Simulation summary

Task: estimate the r2SCAN+rVV10 result for Sr3PoSe2 in P-3m1.
Answer: nearest neighbours (Sr–Se) 3.15 Å and nearest neighbours (Sr–Po) 3.34 Å